Simulation summary

formula; system; method; remark; mean nearest-neighbour distance of cadmium [Å]; displacement Δr of Cd relative to the host lattice site [Å]; average first-shell distance around the replaced atom in the undoped lattice [Å]
Cd-substituted SiGe (F-43m, 1.56% Cd occupancy on the Ge site, 3.7×10²⁰ cm⁻³); chemically ordered alloy, ordered neutral dopants, lattice constants fixed at pristine r2SCAN values, dopant site symmetry -43m; r²SCAN; not checked against measurements; 2.495; 0.00; 2.402